First-principles data

the hydrogen-containing 52.2° asymmetric Σ75 boundary with GB planes (3 -4 0) and (2 -11 10) in bcc molybdenum (lowest-energy configuration from the search, coverage 1.34 nm⁻²) was studied in DFT-r2SCAN (remark: not checked against measurements), where its segregation energy from its most stable site in bulk Mo (negative if bound) (mean per solute atom) equals -0.91 eV.